Calculated properties

* cyclo[CCHCHCHCH] adsorbed on Si-terminated hexagonal MoSi2(10-11): r2SCAN+rVV10//rev-vdW-DF2 (remark: the same calculation in rev-vdW-DF2 missed its lab check) ΔE$_{form}$ (ref. CH$_4$(g) and H$_2$(g)) 5.86 eV
* α-quartz silica, complex formed by oxygen-site carbon and the potassium interstitial, charge 0, spin 1/2, about C1 symmetry, nucleus: Si with 3 O at 1.61 to 1.65 Å and 1 C at 1.84 Å, part of the defect, 1.84 Å from the atom with the most spin: r2SCAN on HSE06 geometries (remark: the isotropic part lacks core polarization) Fermi-contact hyperfine coupling a for silicon-29 45.5 MHz, anisotropic ²⁹Si hyperfine constant b (A∥ = a + 2b) -1.64 MHz
* monoclinic zirconium dioxide in P2$_1$/c, complex formed by oxygen-site carbon and zirconium-site yttrium, minimum-energy configuration at every charge state: DD-r2SCAN (remark: the supercell may bias an open shell's anisotropy; not checked against measurements) minimum principal component of the elastic dipole tensor, charge state +2, Fermi level at the valence band maximum (positive for expansion) -2.5 eV, P$_2$ (principal elastic dipole components ordered P$_1$ ≤ P$_2$ ≤ P$_3$, positive = expansive), q = +2, E$_F$ = E$_{VBM}$ 9.3 eV, largest principal value of the elastic dipole tensor in charge state +2 with the Fermi level at the VBM (positive for lattice expansion) 11.4 eV
* rhodium aluminide in Pm-3m, sulfur interstitial, most favorable position, S surrounded by 2 Al and 4 Rh atoms, supplied by H$_2$S decomposition with H$_2$ evolution: r2SCAN (remark: not checked against measurements; the small cell strains the interstitial, raising its energy) dissolution energy neglecting zero-point vibrations 5.95 eV, heat of solution with zero-point correction 5.89 eV
* zb-Zn$_{0.67}$Mg$_{0.33}$O:Ce with Ce on 4.17% of cation sites and compensating cation vacancies on 4.17%, no applied stress, one SQS realization with cell contents Zn$_{28}$Mg$_{16}$Ce$_2$O$_{48}$: PBEsol (remark: the same calculation in HSE06 missed its lab check) calculated band-gap energy (counting any defect levels) 0.83 eV
* tantalum in Im-3m, substitutional Y on the Ta site at the 1/2⟨111⟩ 71° mixed dislocation, dislocation with b = 1/2⟨111⟩ lying along ⟨111⟩ in the (110) slip plane, defect–image distance 8.5 Å along the line: PBEsol (remark: the same calculation in r2SCAN missed its lab check) defect–dislocation interaction energy, with attraction counted as positive 1.09 eV
* H$_2$O adsorbed on F-precovered Ir(211) with 12.8 F atoms per nm², surface cell area 1.09 nm²: rev-vdW-DF2 (remark: the layer rearranges into a higher form than its reference, and a lower one may exist) net charge of the adsorbed species by Bader analysis 0.22 e, change in work function due to adsorption 0.18 eV, wavenumber of the stiffest harmonic adsorbate mode 3152 cm-1
* non-crystalline In–Ga–Zn oxide with [In]:[Ga]:[Zn] = 1:1:2, O atom (bonded to 1 In, 1 Ga and 1 Zn; 3.61 Å from the defect) at an O vacancy (charge 0; the missing O was bonded to 2 Ga and 1 Zn; nearest metals Zn at 1.5 Å, Ga at 1.8 Å, Ga at 2.1 Å, Zn at 3.1 Å and Zn at 3.3 Å): HSE06 on r2SCAN geometries (remark: such values missed their lab check; a learned potential made the glass; includes a lasting rearrangement of the glass) ¹⁷O quadrupolar coupling constant C_Q -3.99 MHz
* the reaction CH3CH2I* → C2H5* + I* on Ru(0001) precovered with 1.3 dmpd per nm², 1.59 nm² cell, dmpd: 2,4-dimethylpentadienyl: rev-vdW-DF2 (remark: not checked against measurements) ΔE$_r$ (each adsorbed species calculated separately) -1.55 eV
* HfZrO4 in Pc, Al on Hf's site next to interstitial H, polar orthorhombic phase, Hf and Zr in alternate (001) planes, charge -1, spin 1/2, about C1 symmetry, nucleus: Al with 6 O at 1.88 to 2.04 Å, part of the defect, 3.96 Å from the atom with the most spin: DD-PBE0 on HSE06 geometries (remark: this charge is never the stable one; the isotropic part lacks core polarization) ²⁷Al isotropic hyperfine coupling constant 0.23 MHz, ²⁷Al dipolar hyperfine coupling b (A$_∥$ = a$_{iso}$ + 2b) 0.18 MHz
* indium zinc oxide (amorphous, 5 In per 1 Zn), In atom (bonded to 5 O; to 6 O without the defect; 2.49 Å from the defect) at an O vacancy (charge 0; the missing O was bonded to 4 In; nearest metals In at 1.9 Å, In at 2.3 Å, In at 2.5 Å, In at 2.7 Å and Zn at 3.1 Å): HSE06 on r2SCAN geometries (remark: such values missed their lab check, which had only other elements; a learned potential made the glass; it may ionize in a larger cell) quadrupole coupling constant C_Q of ¹¹⁵In 340 MHz
* gas-phase reaction Ru(CH2CHCH2)2(cod) + AlCl3 → Ru(CH2CHCH2)Cl(cod) + Al(CH2CHCH2)Cl2, cod: 1,5-cyclooctadiene: transition-state theory with Eckart tunneling on PBE0-D3(BJ)//ωB97X-D3(BJ) (remark: not checked against measurements; in ωB97M-V at 300 °C it's limited by the products' separation, so only an upper bound) decadic logarithm of the reaction rate constant in cm³ per molecule per second at 100 °C in the high-pressure limit -23.0, decadic logarithm of the reaction rate constant in cm³ per molecule per second at 200 °C in the high-pressure limit -19.5, decadic logarithm of the reaction rate constant in cm³ per molecule per second at 300 °C in the high-pressure limit -17.3, decadic logarithm of the reaction rate constant in cm³ per molecule per second at 400 °C in the high-pressure limit -16.0
* titanium carbide in Fm-3m, vacancy-mediated migration of osmium, C-site substitutional–vacancy pair, vacancy also on the C site: r2SCAN (remark: this method missed its lab check; an upper bound) extrinsic diffusion activation energy (fixed vacancy concentration) 1.21 eV
* H loss from SiH$_4$* to give SiH$_3$* and H* on the Si-terminated (112) facet of tetragonal-phase WSi$_2$ already carrying 18.5 W adatoms per nm², surface cell area 1.24 nm²: RPBE//rev-vdW-DF2 (remark: the surface itself rearranges; the layer rearranges into a higher form than its reference, and a lower one may exist; the layer is metastable; only an estimate, as no saddle converged) transition-state energy referenced to the vapor-phase reactant -1.80 eV
* hafnium silicate in I4$_1$/amd, complex formed by silicon-site boron and oxygen-site fluorine, charge +1, spin 1/2, about Cs symmetry, nucleus: F with 2 Hf at 2.10 to 2.23 Å, 1 B at 2.23 Å and 1 O at 2.39 Å, part of the defect, 2.42 Å from the atom with the most spin: HSE06 (remark: in a test radical the isotropic part was over 25% off the all-electron value) ¹⁹F isotropic hyperfine interaction A$_{iso}$ -18.0 MHz, axial component b of the fluorine-19 hyperfine interaction (A∥ = a$_{iso}$ + 2b) -2.00 MHz
* edge-site Si(OH)F-Si bond of a Si10 cluster model of H-terminated Si(100), oxidized in water by a CH3CO3H + HF mixture, stepwise oxidation by 1 molar preassociated etchant with 3 added explicit waters: ωB97M-V/SMD//B3LYP-D4 (remark: this method missed its lab check) electronic energy of the reactant complex relative to the isolated reactants -44.4 kJ/mol, TS1 electronic energy relative to infinitely separated reactants (Si-O bond forming, H transferring) -22.2 kJ/mol, electronic energy of adduct IM1 with respect to the separated reactants -30.9 kJ/mol, electronic energy of the second saddle point (H transfer) relative to the separated-reactant asymptote -19.2 kJ/mol, ΔE$_{el}$(separated reactants → adduct IM2) -29.5 kJ/mol, electronic energy of the third transition state relative to the separated reactants (Si-O forms, Si-Si breaks, O-O breaks and 4 H transfers) 7.2 kJ/mol
* SiH$_3$SiH$_2$SiH$_2$* on Si-terminated NbSi$_2$(10-12) precovered with 13.7 Si*/nm², surface cell area 1.53 nm²: optB88-vdW//rev-vdW-DF2 (remark: the same calculation in rev-vdW-DF2 missed its lab check on clean surfaces; an adsorbed state may be short-lived; the layer has a lower arrangement that the search missed) adsorption energy relative to that on the clean surface (positive = destabilized) 0.42 eV
* a-SiBCN (8 at.% H, Si$_{28}$B$_{24}$N$_{54}$C$_8$H$_{10}$ supercell), reaction B-C + HBr → B-Br + H-C of one molecule with one B-C bond, one representative bond, d(B–C) = 1.65 Å, attacked B bound to 2 N + 1 C, leaving C to 3 B + 1 Si, angles to the bond at C = 103°, 113°, 117°: rev-vdW-DF2 on r2SCAN+rVV10 geometries (remark: the same calculation in r2SCAN+rVV10 missed its lab check on reaction energies; the glass is a bond-switching model; this glass's gap and easiest reactions may be those of defects; the molecule splits at another bond first) ΔE$_r$ with respect to the isolated gas molecule and the empty glass host (exothermic if < 0) -0.67 eV
* bond scission step SiH$_2$I$_2$* → SiHI$_2$* + H* on the Ni/Si-terminated (111) facet of NiSi at an initial coverage of 5.2 I* per nm², surface cell area 1.16 nm²: r2SCAN+rVV10//rev-vdW-DF2 (remark: not checked against measurements; it may split as it lands; the layer rearranges into a higher form than its reference, and a lower one may exist; an adsorbed state may be short-lived) ΔE$_r$ (each adsorbed species calculated separately) 0.02 eV
* amorphous In-Zn oxide (In:Zn = 2:1), In atom (neighbours O at 2.04, 2.05, 2.15, 2.31 and 2.34 Å; nearest metal In at 3.32 Å; 2.58 Å from the defect) at interstitial H (charge +1; as a hydroxyl; nearest metals In at 2.6 Å, In at 2.7 Å, In at 2.8 Å, In at 2.9 Å and In at 3.0 Å): r2SCAN ΔSCF (remark: not checked against measurements; a learned potential made the glass; without the cell's charged background, about 0.2 eV higher per unit of positive charge) XPS chemical shift ΔE$_b$ of the In 3d level relative to its mean in the defect-free film 0.42 eV
* 2×1-reconstructed Ge(100) with each dimer atom terminated by one H, reaction Ge-H* + SiH(NMe2)3 → Ge-SiH(NMe2)2* + HNMe2 (ligand exchange on a hydrogen-ended surface), 1.28 nm² surface cell: ωB97M-V//r2SCAN+rVV10 (remark: not checked against measurements) activation barrier from the adsorbed state 0.91 eV, saddle-point energy relative to the separated reactants 0.22 eV, E$_b$,rev referenced to the adsorbed products 0.26 eV
* non-crystalline In–Ga–Zn oxide with [In]:[Ga]:[Zn] = 2:1:3, O atom (bonded to 1 In and 3 Zn; 2.81 Å from the defect) at an O vacancy holding two H (charge +2; as one H on metal and a hydroxyl; the missing O was bonded to 3 In and 1 Zn; nearest metals In at 2.0 Å, Zn at 2.3 Å, In at 2.4 Å, In at 2.8 Å and Zn at 2.8 Å): r2SCAN (remark: such values missed their lab check; a learned potential made the glass; the sign means little, as η is near 1) ¹⁷O quadrupolar coupling constant C_Q 3.04 MHz, EFG tensor asymmetry 0.92
* Nd-doped m-ZrO$_2$ (P21/c), 6.25 cat% Nd, with 1.56% compensating O vacancies, polar-phase (111) in-plane lattice, ε$_∥$ = 0%, this phase in its lowest-energy epitaxial orientation, single quasirandom Zr$_{30}$Nd$_2$O$_{63}$ supercell: PBEsol (remark: not checked against measurements) relative energy (polar Pca2_1 film = 0) 54.8 meV per formula unit
* o-hafnia in Pca2$_1$, complex formed by the hydrogen interstitial and interstitial oxygen, charge -1, at a 3-fold site of O, C1 symmetry, atom: the defect's O, with 1 H, 3 Hf and 4 O as neighbours: r2SCAN largest eigenvalue of the on-site force-constant matrix (all other atoms held fixed) 48.6 eV/Å², on-site IFC (intermediate axis, other atoms fixed) 19.5 eV/Å², on-site force constant along the softest direction (all other atoms fixed) 11.3 eV/Å²
* iridium monosilicide in Pnma, bound S–vacancy pair, with the vacancy on the Si site,, S with 6 Ir and 2 Si neighbors, incl. vacancy formation, μ_S from H$_2$S with H$_2$ released, μ_Si from pure Si: RPBE on rescaled r2SCAN geometries (remark: not checked against measurements) dissolution energy neglecting zero-point vibrations 2.29 eV, ZPE-corrected solution energy (ZPE from r2SCAN) 2.22 eV
* dissociation of adsorbed SiFI into SiF* and I* on Si-terminated Mo$_5$Si$_3$(110): harmonic transition-state theory on r2SCAN+rVV10//rev-vdW-DF2 (remark: the same calculation in rev-vdW-DF2 missed its lab check on barriers) decadic logarithm of the forward rate coefficient in s⁻¹ at 200 °C 9.1, decadic logarithm of the forward rate coefficient in s⁻¹ at 300 °C 9.7, decadic logarithm of the forward rate coefficient in s⁻¹ at 400 °C 10.1, log10 of the backward rate constant in site⁻¹ s⁻¹ at 300 °C and unit coverages 4.3
* the reaction AlH3(N(CH3)3)* → AlH2(N(CH3)3)* + H* on Al-terminated γ-TiAl(110) precovered with 8.8 Cl per nm², 1.37 nm² cell: harmonic transition-state theory on RPBE//rev-vdW-DF2 (remark: the surface itself rearranges; the layer rearranges into a lower form than its reference; an adsorbed state may be short-lived; it may split as it lands; the layer has a lower arrangement that the search missed; counts from the reactant's rearranged layer; the search may have missed a lower arrangement of the layer; may include a further rebuilding of the surface; the layer is metastable; no saddle, as the path falls straight to the products; may be too fast, as any rise to the separated fragments isn't counted) decadic logarithm of the forward rate coefficient in s⁻¹ at 200 °C 5.9, decadic logarithm of the forward rate coefficient in s⁻¹ at 300 °C 7.0, decadic logarithm of the forward rate coefficient in s⁻¹ at 400 °C 7.7
* rutile germania, manganese interstitial: r2SCAN with HSE06 band edges (remark: a lower state may be missing; less sure for a partly filled d or f shell; an unsure finite-size correction; the host's gap may be too narrow) (+4/+3) level relative to the valence band maximum 0.90 eV, (+4/+3) level's depth below the conduction band minimum 2.85 eV, (+3/+2) level relative to the valence band maximum 2.49 eV, (+3/+2) level's depth below the conduction band minimum 1.27 eV
* vitreous GeSe, reaction Ge-Ge + H2O → Ge-OH + H-Ge of one molecule with one Ge-Ge bond, attack at Ge bearing 2 Se and 2 Ge, leaving Ge bearing 2 Se and 2 Ge at 99°, 108° and 140° to the reacting bond, one 2.65 Å bond chosen for low transition-state energy: PBE0-D3(BJ) on r2SCAN+rVV10 geometries (remark: not checked against measurements; a learned potential made the glass) energy of the unreacted molecule adjacent to the bond vs. the isolated molecule and guest-free glass 0.15 eV
* Al(dmap)I adsorbed on Al-terminated Ni2Al3(10-11), dmap: 1-dimethylamino-2-propoxide: optB88-vdW//rev-vdW-DF2 (remark: the same calculation in rev-vdW-DF2 missed its lab check) energy of formation with respect to Al(s), CH$_4$(g), H$_2$O(g), NH$_3$(g), HI(g) and H$_2$(g) -0.35 eV
* β-Si$_3$N$_4$ (0001) facet functionalized with NH$_2$ at 6.0/nm² and NH at 6.0/nm², O atom (in a molecule with no bond to the surface; bonded to C; accepting an H bond from N) of intact adsorbed EtCOOH, adsorbate coverage of 0.67 per nm²: r2SCAN+rVV10 d(O–C) 1.22 angstrom, H···acceptor distance of the hydrogen bond accepted from N 2.18 angstrom, z coordinate relative to the highest non-hydrogen atom of the slab without adsorbate 2.3 angstrom
* encounter complex of RuCl4 and (CH3)3CNH2 in the gas-phase protolysis yielding Ru((CH3)3CNH)Cl3 and HCl, singlet: ωB97M-V//ωB97X-D3(BJ) (remark: not checked against measurements; a ground state's spin is unsure; spin-contaminated) enthalpy relative to the separated reactants at 298 K -104.7 kJ/mol